Simulation summary

mBEEF gives InIrF$_6$ (space group R-3) a V/N of 14 A^3/atom.